## CrRh2Te4 [#12]
MACE-MPA-0 (machine-learned potential) results
enthalpy of formation: -0.3 eV per atom

## Hf3N [#182]
DFT-PBEsol results
enthalpy of formation: -1.0 eV per atom

## MgLa3Al2 [P4/mmm]
PET-MAD-S 1.6 (machine-learned potential) results
enthalpy of formation: -0.3 eV per atom

## Cu2SiSe3 [#9]
DFT-HSE06 results
enthalpy of formation: -0.4 eV per atom

## Mg2CuAs2O8 [#2]
DFT-PBEsol results
enthalpy of formation: -1.7 eV per atom

## TaNb2O6 [#136]
DFT-HSE06 results
remark: doubtful: it includes the strain energy of another functional's geometry
enthalpy of formation: -2.6 eV per atom

## Li2NiIn [#216]
WC results
remark: doubtful: it includes the strain energy of another functional's geometry
enthalpy of formation: -0.2 eV per atom

## Li5Sc3 [#65]
DFT (LDA) results
enthalpy of formation: 0.2 eV per atom

## TiSn4S5Se5 [#8], 2D sheet, 1 layer thick
DFT (LDA) results
enthalpy of formation: -0.5 eV per atom

## Ti8V3CrIr4 [#221]
MACE-MPA-0 (machine-learned potential) results
enthalpy of formation: -0.6 eV per atom

## Cu4Zn5 [#139]
OFR2 results
remark: doubtful: it includes the strain energy of another functional's geometry
enthalpy of formation: -0.1 eV per atom

## In3Al3P2As4 [C222]
DFT-PBEsol results
enthalpy of formation: -0.3 eV per atom